First-principles data

LiBiO2 [Ibam] by r²SCAN+rVV10 -> mean electron mass 0.33 electron masses
HfMo2O8 [P-31c] by r²SCAN+rVV10 -> mean Bader basin volume (Hf) 10.0 Å³, mean Bader basin volume (Mo) 10.8 Å³, mean Bader basin volume (O) 16.8 Å³